tetragonal AlCu₂Pt₂Ti₂Zn (P4̄m2, #115) was studied in DFT-r2SCAN (remark: metallic, and in good metals electrons carry most of the heat), where its bulk over shear modulus equals 4.51, its longitudinal sound speed equals 4.71 km/s, its transverse sound speed equals 1.95 km/s, its mean sound speed equals 2.20 km/s, its Debye temperature equals 271 K and its minimum lattice thermal conductivity equals 0.82 W/(m K).